First-principles data

TaAu (P4/mmm), fixed TaPt cell by DFT (PBEsol) -> electrical resistivity at 300 K 10.6 μΩ·cm
CSi3 (P-6m2), +1.5% biaxial strain in the (0001) plane by SCAN+rVV10 -> volume per atom 15.1 Å³ per atom
Ge5C (I-4m2) by TASK -> average DOS within approximately ±0.2 eV of the Fermi level 0.033 states/eV per atom
InGa3NSb3 (Cm) by TPSS -> average DOS within approximately ±0.2 eV of the Fermi level 0.375 states/eV per atom
Zn3S2Te (I-4m2), under uniaxial strain of -1% in the [001] direction by r2SCAN-L -> volume per atom 22.3 Å³ per atom
Cu2HgSiS4 (Pc) by hybrid DFT (HSE06) -> lowest q = 0 optical phonon frequency ν_opt (minus sign if imaginary) 40.68 cm^-1
ordered Zn0.25Hg0.75Se0.5Te0.5 (Cmm2) by hybrid DFT (HSE06) -> computed smallest valence-to-conduction band gap at the same k-point 0.346 eV, harmonic mean of the directional hole effective masses 0.125 m0
HgSnS2 (R-3m) by hybrid DFT (HSE06) -> volume per atom 22.5 Å³ per atom